Within TPSS, Fe2P2O7 (C2/m) (+1% uniaxial strain along [010], other dimensions held) is found to have a magnetic moment of 0.73 μB/atom.
Within HSE, tetragonal SmAsO4 (I4_1/a) ((001) in-plane biaxial strain of +1.6%, no out-of-plane cell relaxation) is found to have a magnetic moment of 0.83 μB/atom.
cubic CdAgCr4Se8 (F-43m) was studied in PBEsol+SOC, where its magnetic moment equals 0.79 μB/atom.
monoclinic FeSi (P2_1/c) (+1.6% [100] uniaxial strain, lateral dimensions fixed) was studied in r²SCAN, where its magnetic moment equals 0.48 μB/atom. Measurements on unstrained FeSi (phase not stated) find a saturation moment per atom of 0.1 μB (5 K, disordered alloy, per Fe atom, magnetisation measurements).